Calculated properties

Fe_Mo point defect in suspended monolayer 2H-MoTe2
functional: HSE06
remark: may be a broken-symmetry spin state; such sites, shapes and spins missed their lab check
N_↑ − N_↓ (q = +2): 0.0 Bohr magnetons
N_↑ − N_↓ (q = +1): 1 Bohr magnetons
N_↑ − N_↓ (q = -1): 3 Bohr magnetons